Hf₀.₅Zr₀.₅O₂:(Al,Ta) in the polar Pca2₁ phase, on 6.25% and 6.25% of cation sites respectively, epitaxially strained to the (001) plane of the polar phase at 0% biaxial strain, in its own lowest-energy orientation, single Hf₁₄Zr₁₄Al₂Ta₂O₆₄ SQS | r2SCAN+rVV10 (remark: not checked against measurements) | shortest edge of the pseudocubic cell: 4.998 Å | middle edge of the pseudocubic cell: 5.039 Å | longest edge of the pseudocubic cell: 5.252 Å
Si4O5N2 on Si(001), interstitial H (charge -1; 1.0 Å into the Si from the interface; nearest its centre are H at 0.0 Å, Si at 1.5 Å and O at 2.4 Å) in a stack | PBEsol on HSE06 geometries (remark: atoms' shifts narrowly missed their lab check; one small model of the interface; a bond of the stack has broken) | initial-state Si 2p binding-energy shift caused by the defect (one atom 1.5 Å from the defect's centre): -0.47 eV | initial-state O 1s binding-energy shift caused by the defect (one atom 2.4 Å from the defect's centre): -0.35 eV | initial-state Si 2p binding-energy shift caused by the defect (one atom 2.7 Å from the defect's centre): -0.31 eV | initial-state Si 2p binding-energy shift caused by the defect (one atom 2.9 Å from the defect's centre): -0.39 eV | initial-state Si 2p binding-energy shift caused by the defect (one atom 3.0 Å from the defect's centre, the lower in value of 2 sorts there): -0.80 eV | initial-state Si 2p binding-energy shift caused by the defect (mean over 3 atoms 3.0 Å from the defect's centre, the higher in value of 2 sorts there): -0.28 eV